DFT results

Crystal & Space group & Method & Mean bond length between the Rb site and its 9 nearest neighbours [angstrom] \\
\hline
RbO$_{3}$Cl & P2$_{1}$/m & hybrid DFT (HSE06) & 3.090 \\